compound	symmetry	lab value	theory	result
Na2(OH)I	C2/c	-	DFT-PBE	density 2.49 g/cm³; energy above competing phases 15 meV/atom; cohesive energy 3.06 eV/atom
Na3MoO3F3	R3	-	DFT-r2SCAN	density 3.42 g/cm³; energy above competing phases -22 meV/atom; cohesive energy 4.64 eV/atom
CoO2 (cobalt(IV) oxide)	I-42d	-	r2SCAN+U	density 2.64 g/cm³
TiAl2	P6/mmm	TiAl2 (I41/amd): density = 3.512 g/cm³ (X-ray density)	DFT-r2SCAN	density 3.54 g/cm³; energy above competing phases 131 meV/atom; cohesive energy 4.30 eV/atom; states at Fermi level 0.78 per eV per atom